First-principles data

KN4TaW [I-4, tetragonal]; r2SCAN+rVV10; crystallographic density Dx: 5.42 g/cm3; E_hull (compound itself excluded from the hull): 74 meV/atom; cohesive energy: 6.07 eV per atom
Hf3O12Sc4 [R3, rhombohedral]; DFT (PBE); crystallographic density Dx: 6.73 g/cm3; E_hull (compound itself excluded from the hull): 23 meV/atom; cohesive energy: 7.34 eV per atom
CuGa3Yb [C2/m, monoclinic]; DFT (PBE); crystallographic density Dx: 8.00 g/cm3; E_hull (compound itself excluded from the hull): 8 meV/atom; cohesive energy: 3.02 eV per atom; density of states at the Fermi level: 0.54 per eV per atom
BrClSn [Amm2, orthorhombic]; optB86b-vdW; crystallographic density Dx: 4.63 g/cm3; E_hull (compound itself excluded from the hull): 33 meV/atom